First-principles data

Calculations on ordered Hg0.5Cd0.5Te [P3m1, trigonal] with r2SCAN+rVV10 yield a coefficient of thermal expansion (CTE) in the a direction at 300 K of 3.2 10⁻⁶/K, a linear thermal expansion coefficient α_b at 300 K of 3.2 10⁻⁶/K and a c-axis CTE at 300 K of 4.8 10⁻⁶/K. Calculations on Ni1 O5 Ti2 [Cmcm, orthorhombic] with r2SCAN+U yield a coefficient of thermal expansion (CTE) in the a direction at 300 K of 3.2 10⁻⁶/K, a linear thermal expansion coefficient α_b at 300 K of 8.6 10⁻⁶/K and a c-axis CTE at 300 K of 8.6 10⁻⁶/K. Calculations on CaSnO3 [Pnma] with r2SCAN yield a coefficient of thermal expansion (CTE) in the a direction at 300 K of 2.2 10⁻⁶/K, a linear thermal expansion coefficient α_b at 300 K of 9.7 10⁻⁶/K and a c-axis CTE at 300 K of 12.1 10⁻⁶/K. With r2SCAN, we obtain for B3 Mn5 [I4/mcm, tetragonal] a coefficient of thermal expansion (CTE) in the a direction at 300 K of 9.3 10⁻⁶/K, a linear thermal expansion coefficient α_b at 300 K of 9.3 10⁻⁶/K and a c-axis CTE at 300 K of 11.6 10⁻⁶/K.